intermetallic Nb6PdPt in #200 by DFT (r2SCAN) => net magnetization 0.0 μ_B/atom
intermetallic Na2TlBi in #59 by r2SCAN+rVV10 => net magnetization 0.0 μ_B/atom
OsAl in Pm-3m by DFT (r2SCAN) => net magnetization 0.0 μ_B/atom
α-Mg3N2 by DFT (r2SCAN) => net magnetization 0.0 μ_B/atom